Pt3TaZn2 (#123) was studied in PET-OMat-S (machine-learned potential), where its V/N equals 15.3 Å3/atom. Sr4CaCdO6 (C2/m) was studied in r2SCAN, where its V/N equals 15.8 Å3/atom. Within r2SCAN, TaTi3Si2Ge2 (Pm) is found to have a V/N of 15.4 Å3/atom. MgSe3Zn2 (#119) ((001) biaxial strain, ε = -3%) was studied in optPBE-vdW, where its V/N equals 24.3 Å3/atom. PtRh2Ru (#119) (under uniaxial strain of +1.5% in the [001] direction) was studied in r2SCAN, where its V/N equals 14.1 Å3/atom. Within PET-OMat-S (machine-learned potential), KCu4P3 (R-3m) is found to have a V/N of 17.6 Å3/atom. Within LDA, In3NAs2 (I-4m2) is found to have a V/N of 22.8 Å3/atom. Within r2SCAN+rVV10, BaNbO6Ta (#8) is found to have a V/N of 15.5 Å3/atom.